CuIn in P6/mmm
functional: TM
remark: doubtful: it includes the strain energy of another functional's geometry
E_f: 0.0 eV/atom